- clean Si(001)-(2×1) with one Ge atom in the nearest equivalent top-layer site not bonded to the reaction site, reaction GeH4(g) → GeH3* + H* (dissociative adsorption) at the two atoms of one dimer (bare Si and bare Si), lateral cell area of 2.36 nm²: transition-state theory on rev-vdW-DF2//r2SCAN+rVV10 (remark: r2SCAN+rVV10 missed its lab check on barriers) log10(k/s⁻¹) from the adsorbed state at 800 °C 10.4, log10(k/s⁻¹) from the adsorbed state at 1000 °C 10.7
- H-covered Si(001)-(2×1) with unrebonded SB step edges, apart from the reacting sites, reaction Si2H6(g) → SiH3* + SiH3* (dissociative adsorption) at two neighbouring atoms of a step's edge (bare Si and bare Si), lateral cell area of 4.73 nm²: transition-state theory on rev-vdW-DF2//r2SCAN+rVV10 (remark: r2SCAN+rVV10 missed its lab check on barriers; a spin crossing wasn't calculated; its electronic state is in doubt) log10(k/s⁻¹) from the adsorbed state at 800 °C 9.5, log10(k/s⁻¹) from the adsorbed state at 1000 °C 9.9
- 4H-SiC(000$\bar{1}$) with bilayer-height steps and H termination away from the reaction site, reaction F* + H* → HF(g) (recombinative desorption) at an atom of a step's edge and a top atom bonded to it (Si-F and C-H), lateral cell area of 2.62 nm²: transition-state theory on ωB97M-V//r2SCAN+rVV10 (remark: r2SCAN+rVV10 missed its lab check on barriers; the products lie above the transition state; the saddle may be that of another motion) log10 k (k in s⁻¹) at 1100 °C -1.0, log10 k (k in s⁻¹) at 1350 °C 1.4, log10 k (k in s⁻¹) at 1600 °C 3.2
- Ge(100)-(2×1):Cl with one Cl on each dimer atom, etch step (*Ge)GeCl3 + Cl(g) → *Ge• + GeCl4(g) (Cl• breaking the last Ge-Ge back bond; once the site has reacted with 2 Cl2), A = 1.28 nm² per surface cell: transition-state theory on r2SCAN+rVV10 (remark: this method missed its lab check on barriers; includes the strain of a crowded layer; semilocal DFT tends to lower or remove radicals' barriers) log10(k/s⁻¹) from the adsorbed state at 25 °C 7.0, log10(k/s⁻¹) from the adsorbed state at 250 °C 9.2, log10(k/s⁻¹) from the adsorbed state at 600 °C 10.4
- NH$_2$-terminated α-cristobalite SiO$_2$(101) (4.9 groups per nm²), reaction N-H* + ZrCl4 → N-ZrCl3* + HCl (first ligand exchange), lateral cell size 1.63 nm²: transition-state theory on HSE06-D3(BJ)//r2SCAN+rVV10 with a ωB97M-V cluster correction (remark: r2SCAN+rVV10 missed its lab check on barriers; the products lie above the transition state; the surface is metastable, as it has a lower form) log10(k/s⁻¹) from the adsorbed state at 100 °C -3.1, log10(k/s⁻¹) from the adsorbed state at 200 °C 0.1, log10(k/s⁻¹) from the adsorbed state at 300 °C 2.2, log10(k/s⁻¹) from the adsorbed state at 400 °C 3.7
- otherwise H-covered Si(001)-2×1, reaction Ge2H6(g) → GeH3* + GeH3* (dissociative adsorption; GeH3 goes to the Si atom and GeH3 to the As atom) at the two atoms of one dimer (bare Si and bare As), 2.36 nm² cell: transition-state theory on r2SCAN+rVV10 (remark: this method missed its lab check on barriers) log10(k/s⁻¹) from the adsorbed state at 800 °C 10.0, log10(k/s⁻¹) from the adsorbed state at 1000 °C 10.4
- adsorbate-free Si$_{0.75}$Ge$_{0.25}$(001)-(2×1) with its in-plane lattice constrained to that of Si (−1.0%), reaction SiH3CH3(g) → SiH2CH3* + H* (dissociative adsorption) at the two atoms of one dimer (bare Si and bare Si), lateral cell area of 2.36 nm²: transition-state theory on HSE06-D3(BJ)//r2SCAN+rVV10 (remark: r2SCAN+rVV10 missed its lab check on barriers; one random arrangement of the alloy) log10(k/s⁻¹) from the adsorbed state at 800 °C 10.4, log10(k/s⁻¹) from the adsorbed state at 1000 °C 10.7
- clean Si(001)-(2×1) surface, reaction Sb (second layer) + Si (top layer) → Sb (top layer) + Si (second layer) (direct exchange between the top two layers; the two bonded atoms swap places directly, with no adatom or vacancy to help), lateral cell area of 2.36 nm²: transition-state theory on r2SCAN+rVV10 (remark: not checked against measurements; a bare dimer is flat rather than buckled in some state; its electronic state is in doubt) log10 k (k in s⁻¹) at 400 °C 7.2, log10 k (k in s⁻¹) at 600 °C 8.6, log10 k (k in s⁻¹) at 800 °C 9.5, log10 k (k in s⁻¹) at 1000 °C 10.1